hydroxylated monoclinic HfO2(001) (7.6 bridging OH per nm²) with adsorbed HCOOH, non-dissociative adsorption, θ = 0.95 nm⁻² / ωB97M-V//r2SCAN+rVV10 (remark: not checked against measurements; at best metastable, as a reacted form is lower in r2SCAN+rVV10) / adsorption energy (negative if bound) -1.21 eV
TDMAZ adsorbate on the otherwise clean Cu(100) surface, non-dissociative adsorption, θ = 0.99 nm⁻² / rev-vdW-DF2 (remark: the same calculation in r2SCAN+rVV10 missed its lab check) / adsorption energy (negative if bound) -1.83 eV
SiHCl3 adsorbed on Ni/Si-terminated NiSi(111) precovered with 0.6 iPr-dad per nm², 1.54 nm² cell, iPr-dad: 1,4-diisopropyl-1,4-diazabutadiene / rev-vdW-DF2 (remark: this method missed its lab check on clean surfaces) / adsorption energy E_ads (negative = bound) -0.52 eV
SiH3CH3 adsorbate on a tetragonal WSi2(112) slab with Si termination and a pre-existing Si adlayer of 14.5 atoms/nm², lateral cell area: 1.24 nm² / rev-vdW-DF2 (remark: this method missed its lab check on clean surfaces; the surface itself rearranges; the layer rearranges into a lower form than its reference; an adsorbed state may be short-lived; the search may have missed a lower arrangement of the layer) / adsorption energy E_ads (negative = bound) -0.56 eV / E_ads − E_ads(clean surface), positive if weaker -0.24 eV
CH4 on the Al-terminated (110) surface of D0₂₃ ZrAl3 / r2SCAN+rVV10//rev-vdW-DF2 (remark: the same calculation in rev-vdW-DF2 missed its lab check) / adsorption energy E_ads (negative = bound) -0.13 eV
Br adatom on the Mo(321) surface with an initial Br areal density of 6.3 nm⁻², lateral cell area: 1.11 nm² / r2SCAN+rVV10//rev-vdW-DF2 (remark: the same calculation in rev-vdW-DF2 missed its lab check on clean surfaces) / adsorption energy E_ads (negative = bound) -3.46 eV / E_ads − E_ads(clean surface), positive if weaker 1.01 eV
CF2 adsorbed on Ge(100)-(2×1), with one SH and one H on each dimer, and every SH on the same side of the row, coverage 0.78 per nm², intact / rev-vdW-DF2//r2SCAN+rVV10 (remark: not checked against measurements; at best metastable, as a reacted form is lower in r2SCAN+rVV10) / adsorption energy (negative if bound) -0.23 eV
BH2OC(CF3)(CHC(CF3)(O)) adsorbed on the Rh(100) surface / optB88-vdW//rev-vdW-DF2 (remark: the same calculation in rev-vdW-DF2 missed its lab check; a lower, chelated state may have been missed; some starts fell apart, so it may be short-lived) / adsorption energy E_ads (negative = bound) -2.53 eV / formation energy with respect to gaseous BH3, H2O, CH4, HF and H2 5.44 eV
Al(Me-amd)(CH3)2 adsorbed on Al/Cu-terminated η2-CuAl(001) (axes b < c < a), Me-amd: N,N'-dimethylacetamidinate / RPBE//rev-vdW-DF2 (remark: the same calculation in rev-vdW-DF2 missed its lab check) / adsorption energy E_ads (negative = bound) -0.10 eV / formation energy w.r.t. Al(s) + CH4(g) + NH3(g) + H2(g) 5.54 eV
H2 adsorbed on Al/Co-terminated CoAl(110) precovered with 7.7 Cl per nm², 0.91 nm² cell / RPBE//rev-vdW-DF2 (remark: the same calculation in rev-vdW-DF2 missed its lab check on clean surfaces; it may split as it lands) / adsorption energy E_ads (negative = bound) 0.03 eV
MoCl5/CH3-covered tetragonal MoSi2(112) (Si-terminated, 6.5 CH3/nm²), lateral cell area: 1.24 nm² / rev-vdW-DF2 (remark: this method missed its lab check on clean surfaces; the surface itself rearranges; includes a transfer of charge that depends on the cell, and is probably overstated; it may split as it lands; the layer has a lower arrangement that the search missed; may include a further rebuilding of the surface) / adsorption energy E_ads (negative = bound) -1.28 eV
CF2/α-quartz SiO2(10-10) with 7.6 vicinal Si–OH groups per nm², non-dissociative adsorption, θ = 0.76 nm⁻² / r2SCAN+rVV10 (remark: this method missed its lab check; at best metastable, as a reacted form is lower in r2SCAN+rVV10) / adsorption energy (negative if bound) -0.48 eV
Ti(OiPr)4 adsorbed on bare Al(111), non-dissociative adsorption, θ = 0.69 nm⁻² / rev-vdW-DF2 (remark: the same calculation in r2SCAN+rVV10 missed its lab check) / adsorption energy (negative if bound) -1.76 eV
SiH3CH3 adsorbed on CsCl-type RuSi(110), Ru/Si termination, O precoverage 13.4 nm⁻², lateral cell area: 0.97 nm² / rev-vdW-DF2 (remark: this method missed its lab check on clean surfaces; the surface itself rearranges; the layer rearranges into a lower form than its reference; it may split as it lands; may include a further rebuilding of the surface) / adsorption energy E_ads (negative = bound) -0.29 eV
MoO2Cl2 adsorbed on GaAs(100)-(2×2), ending in As dimers with one H each, coverage 0.78 per nm², intact / RPBE-D3//r2SCAN+rVV10 (remark: not checked against measurements) / adsorption energy (negative if bound) -0.74 eV
Ni(tmeda)Cl2 adsorbed on Al/Ni-terminated NiAl(110) precovered with 3.0 CH3CH(CH2)CH3 per nm², 1.64 nm² cell, tmeda: tetramethylethylenediamine / RPBE//rev-vdW-DF2 (remark: the same calculation in rev-vdW-DF2 missed its lab check on clean surfaces; may be bound too weakly, as this method favours another spin) / adsorption energy E_ads (negative = bound) 0.80 eV / E_ads − E_ads(clean surface), positive if weaker 0.88 eV
Ru(CH3)Cp(CO)2 adsorbed on Ru(0001) precovered with 7.5 NH per nm², 1.59 nm² cell / rev-vdW-DF2 (remark: this method missed its lab check on clean surfaces; the layer has a lower arrangement that the search missed) / adsorption energy E_ads (negative = bound) -2.17 eV
Ir(hfac)(CO)2 adsorbed on Ir(111) precovered with 11.2 Al per nm², 1.61 nm² cell, hfac: hexafluoroacetylacetonate / rev-vdW-DF2 (remark: this method missed its lab check on clean surfaces; the surface itself rearranges; it may split as it lands; the search may have missed a lower arrangement of the layer) / adsorption energy E_ads (negative = bound) -5.73 eV
RhCl3/RhSi(011) (MnP-type, b < a < c setting, Si-terminated) with 15.2 H/nm² preadsorbed, lateral cell area: 1.58 nm² / r2SCAN+rVV10//rev-vdW-DF2 (remark: the same calculation in rev-vdW-DF2 missed its lab check on clean surfaces; an adsorbed state may be short-lived) / adsorption energy E_ads (negative = bound) -3.73 eV
ScI3 adsorbed on Al/Sc-terminated Al3Sc(111) precovered with 8.6 CH3 per nm², 1.16 nm² cell / rev-vdW-DF2 (remark: this method missed its lab check on clean surfaces) / adsorption energy E_ads (negative = bound) -1.50 eV
ZnEt₂ on the pristine RuO2(110) surface, non-dissociative adsorption, θ = 0.85 nm⁻² / vdW-DF2 (remark: the same calculation in r2SCAN+rVV10 missed its lab check; at best metastable, as a reacted form is lower in r2SCAN+rVV10) / adsorption energy (negative if bound) -0.95 eV
Ti(NMe2)4 adsorbed on hydroxylated rutile SnO2(110), with 4.7 terminal OH and 4.7 bridging OH per nm², non-dissociative adsorption, θ = 0.78 nm⁻² / r2SCAN+rVV10 (remark: not checked against measurements; the gap nearly closes, so it's sensitive to the cell and method; depends on the slab's thickness; at best metastable, as a reacted form is lower in r2SCAN+rVV10) / adsorption energy (negative if bound) -0.90 eV
Al(EtCp)Cl2 adsorbed on Al/Ru-terminated RuAl(110) / r2SCAN+rVV10//rev-vdW-DF2 (remark: the same calculation in rev-vdW-DF2 missed its lab check; an adsorbate's ring lies on the surface, and has nearly left its metal; the slab's lower magnetic state isn't used) / adsorption energy E_ads (negative = bound) -3.70 eV / formation energy w.r.t. Al(s) + CH4(g) + HCl(g) + H2(g) 1.75 eV
Al(CH3)2Cl adsorbed on Al-terminated Al3Ti(110) precovered with 6.4 I per nm², 1.4 nm² cell / optB88-vdW//rev-vdW-DF2 (remark: the same calculation in rev-vdW-DF2 missed its lab check on clean surfaces; the surface itself rearranges; the layer rearranges into a lower form than its reference; an adsorbed state may be short-lived) / adsorption energy E_ads (negative = bound) -0.57 eV